Within PBEsol, InCuFeTi [F-43m, cubic] (remark: not the ground state) is found to have a bulk modulus B_0 of 139 GPa.
Within SevenNet-l3i5 (machine-learned potential), VTlBa2O6 [Fm-3m, cubic] is found to have a bulk modulus B_0 of 116 GPa.